Ge at the Σ13 (31-40)[0001] symmetric tilt grain boundary in hcp Ru (1 solute atom per 0.83 nm²) was studied in DFT-r2SCAN (remark: only its sign was checked against measurements; the host has moments that may be an artifact), where its solute-induced change in the work of separation per solute atom in the Rice-Wang model, lowest-energy site on either fracture surface (negative = embrittling) equals -1.13 eV and its change in work of separation per unit area (solute at its most stable site on either fracture surface) equals -0.22 J m⁻².
Within DFT-PBEsol, Al on Mo at the coincident-site interface of tetragonal MoSi$_2$ (110) and β Si$_3$N$_4$ (0001) (0.53 nm² of interface per solute atom, surface cell ratio 3:1, relative rotation 29.9°, residual Si$_3$N$_4$ strain 3.1% / 2.8%) (remark: the same calculation in r2SCAN missed its lab check; an idealized interface, with no sites tried inside the Si3N4; the fracture surfaces are metastable) is found to have a Δ(2γ_int) per solute atom in the Rice-Wang model, solute on the MoSi$_2$ fracture surface (negative = embrittling) of -0.08 eV.
Within DFT-r2SCAN, Pb at the bcc Mo Σ5 (310)[001] symmetric tilt GB (1 solute atom per 0.78 nm²) (remark: only its sign was checked against measurements) is found to have a solute-induced change in the work of separation per solute atom in the Rice-Wang model, lowest-energy site on either fracture surface (negative = embrittling) of -3.05 eV and a change in work of separation per unit area (solute at its most stable site on either fracture surface) of -0.62 J m⁻².
Within DFT-r2SCAN, Hf at the coincidence interface of Mo(001) with TiN(001) (one solute atom per 0.79 nm², matched at 8:9 surface cells, rotated by 45°, TiN strained by -0.7% and -0.7%) (remark: this method missed its lab check; an idealized interface, with no sites tried inside the TiN) is found to have a Δ(2γ_int) per solute atom in the Rice-Wang model, solute on the TiN fracture surface (negative = embrittling) of 4.54 eV and a change in work of separation per unit area, solute on the TiN fracture surface of 0.92 J m⁻².
H impurity at the bcc-W Σ13(510)[001] STGB (1 solute atom per 0.77 nm²) was studied in DFT-PBEsol (remark: only its sign in r2SCAN was checked against measurements), where its solute-induced change in the work of separation per solute atom in the Rice-Wang model, lowest-energy site on either fracture surface (negative = embrittling) equals -0.51 eV.
Within DFT-r2SCAN, W-for-Ti substitutional defect at the coincidence heterointerface between C54 TiSi$_2$(001) and bcc Ta(110) (interfacial solute concentration 1 atom per 1.18 nm², surface meshes matched 6:15, azimuthal rotation 10.7°, epitaxial strains in Ta of 1.6% and 0.2%, Miller indices for a < b < c) (remark: this method missed its lab check; an idealized interface, with no sites tried inside the Ta; the conductor would break within itself first) is found to have a ΔW$_{sep}$ per solute atom (Rice-Wang), solute on the Ta fracture surface, negative for embrittlement of 2.90 eV and a change in work of separation per unit area (solute on the Ta fracture surface) of 0.39 J m⁻².
Co-for-Cu substitution at the coincidence-site-lattice interface of θ-CuAl$_2$(001) (Al-terminated) and TaN(0001) (WC-type, N-terminated) (1.08 nm² of interface per solute atom, surface cell ratio 3:15, relative rotation 15°, residual TaN strain 0.1% / -3.7%) was studied in RPBE (remark: the same calculation in r2SCAN missed its lab check; an idealized interface, with no sites tried inside the TaN; the fracture surfaces are metastable; the conductor would break within itself first), where its Δ(2γ_int) per solute atom in the Rice-Wang model, solute on the CuAl$_2$ fracture surface (negative = embrittling) equals -0.21 eV.
interfacial Ti at coincident Cu(111)/W(110) (1 solute per 1.11 nm², 10:8 surface unit cell match, twist angle 5.3°, W strain -0.3% and -2.3%) was studied in DFT-r2SCAN (remark: this method missed its lab check; an idealized interface, with no sites tried inside the W; the conductor would break within itself first), where its ΔW$_{sep}$ per solute atom (Rice-Wang), solute on the Cu fracture surface, negative for embrittlement equals 0.44 eV and its change in work of separation per unit area (solute on the Cu fracture surface) equals 0.06 J m⁻².